Calculated properties

With r2SCAN, we obtain for a pair made of substitutional Sb and the C interstitial (Sb(Si)–Cᵢ) in c-Si (charge 0, Cs symmetry, atom: the defect's C, with 3 Si as neighbours) an on-site force constant along the stiffest axis (all other atoms fixed) of 37.9 eV/Å², a self-force constant along the middle principal axis with the rest of the lattice frozen of 26.8 eV/Å² and a minimum principal value of the onsite force-constant tensor Φii (all other atoms clamped) of 1.85 eV/Å². Calculations on interstitial C next to interstitial O in 4H-SiC in P63mc (4H polytype, charge 0, C1 symmetry, atom: the defect's C, with 2 C and 2 Si as neighbours) with r2SCAN yield an on-site force constant along the stiffest axis (all other atoms fixed) of 53.2 eV/Å², a self-force constant along the middle principal axis with the rest of the lattice frozen of 31.1 eV/Å² and a minimum principal value of the onsite force-constant tensor Φii (all other atoms clamped) of 13.5 eV/Å². With r2SCAN, we obtain for a pair made of a C atom occupying a Si lattice site and a P atom occupying a Si lattice site (CSi–PSi) in beta-Si₃N₄ in No. 176 (charge -3, C1 symmetry, atom: the defect's P, with 3 N and 1 C as neighbours) (remark: the defect has a further local mode, which wasn't calculated; further local modes may be missing) an on-site force constant along the stiffest axis (all other atoms fixed) of 69.0 eV/Å², a self-force constant along the middle principal axis with the rest of the lattice frozen of 41.0 eV/Å² and a minimum principal value of the onsite force-constant tensor Φii (all other atoms clamped) of 28.8 eV/Å². With r2SCAN, we obtain for a pair made of an O-site vacancy and the H interstitial (V(O)–Hᵢ) in theta-Al₂O₃ (charge -1, at a 3-fold site of O, Cs symmetry, atom: the defect's H, with 2 Al as neighbours) an on-site force constant along the stiffest axis (all other atoms fixed) of 16.8 eV/Å², a self-force constant along the middle principal axis with the rest of the lattice frozen of 10.2 eV/Å², a minimum principal value of the onsite force-constant tensor Φii (all other atoms clamped) of 4.85 eV/Å² and a harmonic ZPE(H) − ZPE(D) of 88 meV. With r2SCAN, we obtain for C on O's site next to interstitial K in α-quartz SiO2 in P3221 (charge -1, C1 symmetry, atom: the defect's C, with 3 Si as neighbours) an on-site force constant along the stiffest axis (all other atoms fixed) of 47.1 eV/Å², a self-force constant along the middle principal axis with the rest of the lattice frozen of 39.1 eV/Å² and a minimum principal value of the onsite force-constant tensor Φii (all other atoms clamped) of 7.01 eV/Å². Calculations on a N atom occupying an O lattice site (NO) in InGaZnO₄ in No. 10 (Ga and Zn ordered in rows, charge 0, Cs symmetry, atom: the defect's N, with 2 Ga and 1 Zn as neighbours) with r2SCAN yield an on-site force constant along the stiffest axis (all other atoms fixed) of 21.4 eV/Å², a self-force constant along the middle principal axis with the rest of the lattice frozen of 17.6 eV/Å² and a minimum principal value of the onsite force-constant tensor Φii (all other atoms clamped) of 6.98 eV/Å². Calculations on a vacancy of Si next to interstitial H in zinc-blende SiGe in F-43m (an ordered alloy, charge 0, Cs symmetry, atom: the defect's H, with 1 Ge as neighbours) with r2SCAN (remark: a nearby empty level may soften the modes too much) yield an on-site force constant along the stiffest axis (all other atoms fixed) of 15.4 eV/Å², a self-force constant along the middle principal axis with the rest of the lattice frozen of 1.15 eV/Å² and a minimum principal value of the onsite force-constant tensor Φii (all other atoms clamped) of 1.02 eV/Å². With r2SCAN, we obtain for a pair made of the H interstitial and the H interstitial (Hᵢ–Hᵢ) in wurtzite ZnO in No. 186 (charge 0, C3v symmetry, atom: one of the defect's two H, with 1 H as neighbours) an on-site force constant along the stiffest axis (all other atoms fixed) of 34.5 eV/Å², a self-force constant along the middle principal axis with the rest of the lattice frozen of 2.73 eV/Å², a minimum principal value of the onsite force-constant tensor Φii (all other atoms clamped) of 2.64 eV/Å² and a harmonic ZPE(H) − ZPE(D) of 72 meV. With r2SCAN, we obtain for the C interstitial (Cᵢ) in monoclinic HfO₂ (charge +1, C1 symmetry, atom: the defect's C, with 2 O and 2 Hf as neighbours) an on-site force constant along the stiffest axis (all other atoms fixed) of 34.3 eV/Å², a self-force constant along the middle principal axis with the rest of the lattice frozen of 23.5 eV/Å² and a minimum principal value of the onsite force-constant tensor Φii (all other atoms clamped) of 8.45 eV/Å². Calculations on a pair made of a Si atom occupying a Zr lattice site and the H interstitial (Si(Zr)–Hᵢ) in m-ZrO₂ (charge -1, C1 symmetry, atom: the defect's H, with 1 Si as neighbours) with r2SCAN yield an on-site force constant along the stiffest axis (all other atoms fixed) of 26.2 eV/Å², a self-force constant along the middle principal axis with the rest of the lattice frozen of 3.15 eV/Å², a minimum principal value of the onsite force-constant tensor Φii (all other atoms clamped) of 2.87 eV/Å² and a harmonic ZPE(H) − ZPE(D) of 80 meV. Calculations on a pair made of a F atom occupying an O lattice site and a N atom occupying an O lattice site (FO–NO) in cubic Y₂O₃ (charge 0, C1 symmetry, atom: the defect's F, with 4 Y and 1 O as neighbours) with r2SCAN yield an on-site force constant along the stiffest axis (all other atoms fixed) of 9.18 eV/Å², a self-force constant along the middle principal axis with the rest of the lattice frozen of 4.83 eV/Å² and a minimum principal value of the onsite force-constant tensor Φii (all other atoms clamped) of 3.59 eV/Å². Calculations on N on O's site next to interstitial H in HfSiO4 in I41/amd (charge 0, C1 symmetry, atom: the defect's N, with 1 H, 1 Si and 2 Hf as neighbours) with r2SCAN yield an on-site force constant along the stiffest axis (all other atoms fixed) of 48.1 eV/Å², a self-force constant along the middle principal axis with the rest of the lattice frozen of 37.8 eV/Å² and a minimum principal value of the onsite force-constant tensor Φii (all other atoms clamped) of 14.1 eV/Å². With r2SCAN, we obtain for a pair made of a Si atom occupying an As lattice site and a Si atom occupying a Ga lattice site (SiAs–SiGa) in zinc-blende GaAs in No. 216 (charge 0, C3v symmetry, atom: the other of the defect's two Si, with 1 Si and 3 As as neighbours) an on-site force constant along the stiffest axis (all other atoms fixed) of 13.7 eV/Å², a self-force constant along the middle principal axis with the rest of the lattice frozen of 11.3 eV/Å² and a minimum principal value of the onsite force-constant tensor Φii (all other atoms clamped) of 11.3 eV/Å². With r2SCAN, we obtain for Si on Ga's site next to interstitial H in beta-Ga2O3 in C2/m (charge 0, at a 4-fold site of Ga, C1 symmetry, atom: the defect's Si, with 1 H and 4 O as neighbours) an on-site force constant along the stiffest axis (all other atoms fixed) of 35.8 eV/Å², a self-force constant along the middle principal axis with the rest of the lattice frozen of 32.9 eV/Å² and a minimum principal value of the onsite force-constant tensor Φii (all other atoms clamped) of 29.6 eV/Å². Calculations on Cd on In's site next to O on P's site in zinc-blende InP in F-43m (charge 0, C3v symmetry, atom: the defect's O, with 3 In as neighbours) with r2SCAN (remark: the structure may be metastable in r2SCAN) yield an on-site force constant along the stiffest axis (all other atoms fixed) of 8.35 eV/Å², a self-force constant along the middle principal axis with the rest of the lattice frozen of 8.33 eV/Å² and a minimum principal value of the onsite force-constant tensor Φii (all other atoms clamped) of 2.78 eV/Å². With r2SCAN, we obtain for a pair made of the H interstitial and the O self-interstitial (Hᵢ–Oᵢ) in bixbyite In₂O₃ (charge +1, C1 symmetry, atom: the defect's H, with 1 O as neighbours) an on-site force constant along the stiffest axis (all other atoms fixed) of 23.6 eV/Å², a self-force constant along the middle principal axis with the rest of the lattice frozen of 6.81 eV/Å², a minimum principal value of the onsite force-constant tensor Φii (all other atoms clamped) of 3.62 eV/Å² and a harmonic ZPE(H) − ZPE(D) of 86 meV.